* Li<sub>4</sub>Mg<sub>2</sub>AlSi in R-3m: DFT (r2SCAN) formation enthalpy -0.2 eV/atom
* elpasolite Rb<sub>2</sub>NaInF<sub>6</sub>: hybrid DFT (HSE06) theoretical bandgap energy 7.7 eV
* Na<sub>3</sub>AsS<sub>4</sub> in I-42m: DFT (r2SCAN) net magnetic moment μ 0.0 μ_B/atom
* LiAu<sub>2</sub> in I4/mmm: DFT (r2SCAN) formation enthalpy -0.4 eV/atom
* Zn<sub>2</sub>SbBF<sub>4</sub> in P2<sub>1</sub>2<sub>1</sub>2<sub>1</sub>: an independent-particle absorption spectrum (r²SCAN+rVV10, shifted to HSE06's gap) refractive-index anisotropy at 589 nm 0.167, RI at 589 nm 2.17, theoretical energy of the absorption threshold above the fundamental gap 0.19 eV
* Hg<sub>3</sub>SnF<sub>6</sub> in P-1: r²SCAN+rVV10 with independent particles and HSE06's gap, at 589 nm birefringence Δn at 589 nm for a photon energy below the direct gap 1.069, real part of the refractive index at 589 nm (provided the direct gap exceeds the photon energy) 2.32
* CsGaI<sub>4</sub> in I-42m: DD-r²SCANH with spin-orbit coupling DD-r²SCANH E<sub>g</sub>(min. direct) − E<sub>g</sub>(fundamental) 0.00 eV
* GaSn<sub>2</sub>TaO<sub>6</sub> in R3: hybrid DFT (HSE06) theoretical bandgap energy 2.7 eV
* La<sub>2</sub>Th<sub>3</sub>Sn<sub>3</sub>B in P6<sub>3</sub>/mcm: r²SCAN+rVV10 (remark: the magnetic order is undecided) net magnetic moment μ 0.1 μ_B/atom
* ordered BSe<sub>0.5</sub>S<sub>0.5</sub> in R-3m: r²SCAN, averaged at 300 K average hole effective mass 0.71 m_e
* Sr<sub>4</sub>Re<sub>7</sub>O<sub>28</sub>Cl in P1: DFT (r2SCAN) net magnetic moment μ 0.0 μ_B/atom
* LiCa3Ag2P3 in Amm2: r²SCAN, averaged at 300 K average hole effective mass 0.27 m_e